{"formula": "TiTe5 bilayer", "xc": "r2SCAN+rVV10", "normal stiffness [GPa/nm]": 44.3, "shear stiffness [GPa/nm]": 5.1, "gap between the layers' outermost nuclei [Å]": 2.189}
{"formula": "SiH bilayer", "xc": "r2SCAN+rVV10", "remark": "this method failed a lab check: normal stiffness", "normal stiffness [GPa/nm]": 22.6}
{"formula": "Al2Te3 bilayer", "xc": "r2SCAN+rVV10", "normal stiffness [GPa/nm]": 37.6, "shear stiffness [GPa/nm]": 8.9, "gap between the layers' outermost nuclei [Å]": 2.913}
{"formula": "PbAs2Te4 bilayer", "xc": "r2SCAN+rVV10", "normal stiffness [GPa/nm]": 28.6, "shear stiffness [GPa/nm]": 15.5, "gap between the layers' outermost nuclei [Å]": 2.990}
{"formula": "BiTeCl bilayer", "xc": "r2SCAN+rVV10", "remark": "this method failed a lab check: normal stiffness", "normal stiffness [GPa/nm]": 33.7}
{"formula": "bilayer BiOCl", "xc": "r2SCAN+rVV10", "remark": "this method failed a lab check: normal stiffness", "normal stiffness [GPa/nm]": 73.2}
{"formula": "BiSe2O5(OH) bilayer", "xc": "r2SCAN+rVV10", "remark": "this method failed a lab check: normal stiffness", "normal stiffness [GPa/nm]": 59.7}
{"formula": "Zr2PS2 bilayer", "xc": "r2SCAN+rVV10", "normal stiffness [GPa/nm]": 62.1, "shear stiffness [GPa/nm]": 16.7, "gap between the layers' outermost nuclei [Å]": 2.942}
{"formula": "bilayer FeBr2", "xc": "r2SCAN+rVV10", "remark": "this method failed a lab check: normal stiffness", "normal stiffness [GPa/nm]": 44.9}
{"formula": "bilayer ThNI", "xc": "r2SCAN+rVV10", "remark": "this method failed a lab check: normal stiffness", "normal stiffness [GPa/nm]": 31.7}
{"formula": "bilayer Sb2Se3", "xc": "r2SCAN+rVV10", "normal stiffness [GPa/nm]": 41.6, "shear stiffness [GPa/nm]": 17.2, "gap between the layers' outermost nuclei [Å]": 2.832}
{"formula": "PtSe2 bilayer", "xc": "r2SCAN+rVV10", "normal stiffness [GPa/nm]": 40.0, "shear stiffness [GPa/nm]": 36.0, "gap between the layers' outermost nuclei [Å]": 2.796}